| Formula | Case | Theory | Minimum B-N bond distance at the defect site [Å] |
|---|---|---|---|
| 2H-AlN | boron–lithium defect pair (B_Al–Li_Al), defect charge -2, C1 point symmetry | PBEsol at r²SCAN's lattice | 1.551 |